A neutral Al vacancy in Zr3IrRhNiAl3 (P3) (27-atom cell, from the pure elements) was studied in r2SCAN+SOC (remark: doubtful: it includes the strain energy of another functional's geometry), where its formation energy E_f equals 2.91 eV.

Within PBEsol, AgGaSeSO8 (Cm) is found to have a formation energy per atom of -1.11 eV/atom.

Within rev-vdW-DF2, BaSrTe2 (P4/mmm) (remark: doubtful: it includes the strain energy of another functional's geometry) is found to have a formation energy per atom of -1.79 eV/atom.

Neutral C at an interstitial site (C_i) in SrRh6As4 (P-6m2) (33-atom cell) was studied in HSE12s, where its density of states N(E) averaged over approximately EF ± 0.4 eV equals 0.365 states/eV per atom.

Nb substituting for Ta in Ta2Pd3 (I4/mmm) (1 in 10) was studied in PET-OMat-S (machine-learned potential), where its energy of substitution equals 0.02 eV.

the NiCu(001) surface (I4_1/amd) (15.7 Å film) was studied in AM05 (remark: doubtful: it includes the strain energy of another functional's geometry), where its specific surface energy equals 2.56 J/m^2.

Within PBEsol+SOC, the TaCo(10-10) surface (P6_3/mmc) (4.3 Å film) (remark: doubtful: it includes the strain energy of another functional's geometry) is found to have a specific surface energy of 3.19 J/m^2.

Within r2SCAN, the Cs2InCrI6(110) surface (Fm-3m) (12.5 Å film) (remark: not the ground state) is found to have a total magnetic moment per atom of 0.30 μB per atom.

Within r2SCAN, the TiNb2Ru3(10-10) surface (P-3m1) (15.2 Å film) (remark: doubtful: the cells may differ in a second way, such as a distortion that only some of them made, so their differences needn't come from the stated change) is found to have a work function of 3.79 eV.

Cu substituting for Ru in SrRuIr2Ga4 (R-3m) (1 in 4) was studied in r2SCAN+rVV10, where its density of states N(E) averaged over approximately EF ± 0.4 eV equals 0.356 states/eV per atom.

Within EAM (force field), Mo4Pd5Pt3 (C2) is found to have a shear modulus (VRH average) of 30.02 GPa, a polycrystalline Young's modulus (Hill) of 85.07 GPa, a maximum phonon frequency at Γ (simulation cell) of 204.8 cm-1, an energy relative to the composition-weighted average of MoPt2 and MoPd2 in their Immm forms of 18.44 meV atom⁻¹, an isotropic Poisson ratio (VRH) of 0.417 and a polycrystalline P-wave velocity of 3.968 km/s.

Within r2SCAN, substitutional Pd on the Ru site (Pd_Ru) in modified-fluorite RuO2 (1 in 8) is found to have an a-axis length of 4.849 Å, an average bond length at the dopant site (6 nearest neighbors) of 2.057 Å and a change in cell volume per atom of 0.651 %.

Cu2CdGeSe2Te2 (Fmm2) was studied in PBEsol, where its B0 equals 59 GPa.

Within MACE-MPA-0 (machine-learned potential), neutral H at an interstitial site (H_i) in Sc6Al2N (Fm-3m) (36-atom cell, from the pure elements) is found to have a formation energy E_f of -0.74 eV.

Hf4NbC4N (R-3m) was studied in r2SCAN, where its density of states N(E) averaged over approximately EF ± 0.4 eV equals 0.214 states/eV per atom.

Within r2SCAN, the YAl(001) surface (Cmcm) (6.6 Å film) is found to have a work function of 3.44 eV.

Within PBEsol+DMFT, a neutral O vacancy (V_O) (site 2 of 3) in Li2MnTeO6 (C2) (30-atom cell) is found to have a maximum long-time d-shell magnetic moment in the paramagnetic phase of 3.001 μ_B and a highest instantaneous on-site magnetic moment of the d electrons of 3.203 μ_B.

Substitutional Hf on the Cd site (Hf_Cd) in rock-salt CdSe (3.7% Hf) was studied in r2SCAN, where its a-axis length equals 5.695 Å, its average bond length at the dopant site (6 nearest neighbors) equals 2.711 Å and its change in cell volume per atom equals 0.488 %.

Within PBEsol, Sc3Zn7Ga2 (C2/m) is found to have a B0 of 92 GPa.

Within HSE06, a neutral Te vacancy (site 2 of 5) in Cd5ZnSTe5 (Pmm2) (24-atom cell, from the pure elements) (remark: doubtful: it includes the strain energy of another functional's geometry) is found to have a formation energy E_f of 2.90 eV.

A neutral Se vacancy (site 1 of 5) in Ga7AlSe5S3 (P3m1) (48-atom cell, from the pure elements) was studied in LDA (remark: doubtful: it includes the strain energy of another functional's geometry), where its formation energy E_f equals 3.19 eV.

Neutral H at an interstitial site (H_i) in Mg2Ru2P (C2/m) (30-atom cell, from the pure elements) was studied in HSE06 (remark: doubtful: it includes the strain energy of another functional's geometry), where its formation energy E_f equals 0.32 eV.

Within PBEsol, Cu3AgGa2Al2Te8 (C2) is found to have an energy relative to the composition-weighted average of Cu2GaAlTe4 and Ag2GaAlTe4 in their I-42m forms of 3.110 meV atom⁻¹.

Within PBEsol, a neutral Ba interstitial (Ba_i) in BaPtPdIn2 (P4/nmm) (30-atom cell) is found to have a density of states N(E) averaged over approximately EF ± 0.4 eV of 0.521 states/eV per atom.

Within LDA, the (11-20) surface of Ca2TeCl2 (P-3m1) (9.0 Å film) is found to have a specific surface energy of 0.55 J/m^2.

Within PBEsol+SOC, LiFeHfTiO6 (R3) is found to have a total magnetic moment per atom of 0.50 μB per atom.

the Ti3MoNi2(110) surface (P4/mmm) (8.7 Å film) was studied in PBEsol, where its specific surface energy equals 2.20 J/m^2.

Within r2SCAN, a (001) film of ScNiAl2 (about 13 Å thick, with Sn for the outermost Al) is found to have a work function of 4.60 eV.

Within optB88-vdW, the (010) surface of BaAgSbSe3 (P21/m) (8.5 Å film) (remark: doubtful: it includes the strain energy of another functional's geometry) is found to have a specific surface energy of 0.60 J/m^2.

Within r2SCAN+rVV10, substitutional As on the Se site (As_Se) (site 3 of 3) in Nb2W2S5Se3 (P1) (1 in 6) is found to have an a-axis length of 3.309 Å, a b of 5.735 Å, a cell length c of 12.95 Å, an average bond length at the dopant site (3 nearest neighbors) of 2.553 Å and a change in cell volume per atom of -0.033 %.

Within HISS+SOC, SrPd2Sb (Pnma) is found to have a density of states N(E) averaged over approximately EF ± 0.4 eV of 0.217 states/eV per atom.

Zr2Ge (P-62m) was studied in SevenNet-l3i5 (machine-learned potential), where its B0 equals 116 GPa.